Calculated properties

crystal & symmetry & functional & result \\
\hline
FeRh2Se4 & Cm & DFT (r2SCAN) & modulus of rigidity 40.0 GPa; tensile modulus 105 GPa; transverse contraction ratio 0.31; volumetric mass density 7.47 g/cm³; K 91.7 GPa; elastic anisotropy index Aᵁ 0.24 \\
AgIn(SeO3)2 & Pnma & DFT (r2SCAN) & electron effective mass along b 0.49 m_0; me*[001] 1.3 m_0; electron effective mass along a 1.4 m_0 \\
Sr2YSbO6 & R-3 & DFT (r2SCAN) & linear pressure coefficient of Eg 68.2 meV/GPa; calculated band gap volume deformation potential -9.85 eV; calculated direct-gap volume deformation potential aV -10.7 eV; K 144 GPa \\
TaNbMnB4 & Imm2 & DFT (r2SCAN) & volume dependence of the magnetic moment, ∂ln m/∂ln V 1.69; K 263 GPa \\